DFT results

Crystal & Symmetry & Method & Result \\
\hline
lanthanum chromium antimonide LaCrSb$_3$ & Pbcm & r²SCAN+rVV10 & Fermi-level density of states 0.43 per eV per atom \\
Zr$_2$Fe$_3$Co intermetallic & R$\bar{3}$m & r²SCAN & absorption cross section per particle volume (C$_{abs}$/V) for a small sphere immersed in water, 400 to 700 nm 12 μm²/μm³; absorption cross section per particle volume (C$_{abs}$/V) for a small sphere immersed in water, 700 to 1350 nm 3.6 μm²/μm³ \\
GdMg$_3$ intermetallic & Fm$\bar{3}$m & r²SCAN & bulk modulus B$_0$ 41 GPa \\
Hf4NbN5 & I4/m & r²SCAN & real part of the dielectric function at 633 nm -22; imaginary permittivity ε″ at 633 nm 11 \\
potassium bismuth scandium sulfide K$_3$Bi$_2$ScS$_6$ & C2/m & r²SCAN+rVV10 & electron DOS effective mass 1.2 mₑ; N$_c$ at 300 K 3.4e+19 per cm³; energy of the next conduction band above the lowest one 0.63 eV; hole effective mass m$_p$* 0.80 mₑ; valence band DOS mass 5.4 mₑ; N$_V$ (300 K) 3.1e+20 per cm³ \\
potassium magnesium neptunium chloride KMgNpCl$_6$ & P$\bar{3}$1c & r²SCAN+U & magnitude of the Mg quadrupole coupling constant 0.138 MHz; highest zero-field quadrupole resonance frequency of the Mg nuclei 0.041 MHz; chlorine electric field gradient (V$_{zz}$) -4.18 ×10²¹ V/m²; (V$_{xx}$ − V$_{yy}$)/V$_{zz}$ at the Cl site 0.46; magnitude of the Cl quadrupole coupling constant 8.26 MHz; highest zero-field quadrupole resonance frequency of the Cl nuclei 4.27 MHz \\
GdPd & Cmcm & r²SCAN & gadolinium electric field gradient (V$_{zz}$) -2.40 ×10²¹ V/m²; (V$_{xx}$ − V$_{yy}$)/V$_{zz}$ at the Gd site 0.45; magnitude of the Gd quadrupole coupling constant 73.7 MHz; highest zero-field quadrupole resonance frequency of the Gd nuclei 38.1 MHz; palladium electric field gradient (V$_{zz}$) -4.77 ×10²¹ V/m²; (V$_{xx}$ − V$_{yy}$)/V$_{zz}$ at the Pd site 0.77 \\
CSiTi$_3$ & Cmcm & r²SCAN & silicon electric field gradient (V$_{zz}$) 3.36 ×10²¹ V/m²; (V$_{xx}$ − V$_{yy}$)/V$_{zz}$ at the Si site 0.54; carbon electric field gradient (V$_{zz}$) 0.09 ×10²¹ V/m²; (V$_{xx}$ − V$_{yy}$)/V$_{zz}$ at the C site 0.62 \\
B$_2$Na$_2$Se$_7$ & C2/c & r²SCAN & bulk/shear modulus ratio 2.12; compressional wave velocity 2.97 km/s; transverse sound velocity 1.60 km/s; average elastic wave velocity v$_m$ 1.79 km/s; T$_D$ 184 K; κ$_{ph}$,min 0.41 W m⁻¹ K⁻¹ \\
zirconium copper nitride Zr$_4$CuN$_2$ & Cmcm & r²SCAN & ħω_p 2.99 eV; root mean square (RMS) electron velocity on the Fermi surface 3.65 ×10⁵ m/s; resistivity–mean free path product (ρλ) 20.9 ×10⁻¹⁶ Ω m²; smallest principal plasma frequency 2.42 eV; Drude plasma energy (maximum over directions) 3.58 eV; product of resistivity and electron mean free path along the most favourable axis 15.1 ×10⁻¹⁶ Ω m² \\
Co$_3$Ni$_4$Ir$_2$ intermetallic & C2/m & r²SCAN & computed band gap with SOC 0.00 eV \\
calcium europium iridium oxide CaEu$_2$IrO$_6$ & P2$_1$/c & r²SCAN & ρλ along the worst axis 118 ×10⁻¹⁶ Ω m²; spin polarization of the current 100 % \\
barium gallium germanide Ba$_2$Ga$_3$Ge & Pmm2 & r²SCAN & elastic shear modulus 36.6 GPa; modulus of elasticity in tension 86.4 GPa; ν 0.18; crystal density 5.44 g/cc; inverse volume compressibility 44.7 GPa; universal anisotropy index (5G_V/G$_R$ + K$_V$/K$_R$ − 6) 0.11 \\
barium copper bromide BaCuBr$_4$ & I$\bar{4}$m2 & r²SCAN+rVV10 shifted to the HSE06 gap & refractive index for 589 nm light polarised normal to the c axis 2.73; index of refraction along c at a wavelength of 589 nm 1.70 \\
potassium chromium oxide KCr$_3$O$_5$ & C2/m & r²SCAN+U shifted to the HSE06 gap & long-wavelength refractive index 2.05; high-frequency dielectric constant 4.20; real refractive index (589 nm) 2.10; Δn (long-wavelength limit) 0.083; Δn at 589 nm 0.091; Abbe no. 29 \\
Rb5KF6 & C2/m & r²SCAN & electron DOS effective mass 0.49 mₑ; N$_c$ at 300 K 8.6e+18 per cm³; energy of the next conduction band above the lowest one 2.18 eV; hole effective mass m$_p$* 7.7 mₑ; valence band DOS mass 26 mₑ; N$_V$ (300 K) 3.3e+21 per cm³ \\